Computed values

| formula | case | theory | remark | result |
|---|---|---|---|---|
| (101) surface of α-cristobalite SiO2 with a single-silanol density of 4.9 nm⁻² | etch step (*O)2SiF2 + H2(g) → (*O)SiHF2 + *OH (H2 breaking the Si-O back bond; once the site has reacted with 1 HF), 1.63 nm² cell | transition-state theory on HSE06-D3(BJ)//r2SCAN+rVV10 with a CCSD(T) cluster correction | r2SCAN+rVV10 missed its lab check on barriers | log10 of the rate of crossing the barrier in s⁻¹ (from the gas at 1 Torr, per free site, 25 °C) -40.3; log10 of the rate of crossing the barrier in s⁻¹ (from the gas at 1 Torr, per free site, 250 °C) -21.7; log10 of the rate of crossing the barrier in s⁻¹ (from the gas at 1 Torr, per free site, 600 °C) -11.8 |
| Si(001)-(2×1)-H surface | reaction Ge2H6(g) + H* → GeH3* + GeH4(g) (exchange with a surface group; the molecule's Ge atom gives one of its own H atoms to the leaving group, and takes the surface's) at a surface Si atom, 2.36 nm² cell | transition-state theory on rev-vdW-DF2//r2SCAN+rVV10 | not checked against measurements; a lower path may exist | log10 of the rate of crossing the barrier in s⁻¹ (from the gas at 1 Torr, per free site, 400 °C) -7.5; log10 of the rate of crossing the barrier in s⁻¹ (from the gas at 1 Torr, per free site, 600 °C) -5.1; log10 of the rate of crossing the barrier in s⁻¹ (from the gas at 1 Torr, per free site, 800 °C) -3.5; log10 of the rate of crossing the barrier in s⁻¹ (from the gas at 1 Torr, per free site, 1000 °C) -2.4; log10 of the rate constant of crossing the barrier in s⁻¹ (from the adsorbed state, 400 °C) 1.3; log10 of the rate constant of crossing the barrier in s⁻¹ (from the adsorbed state, 600 °C) 4.1 |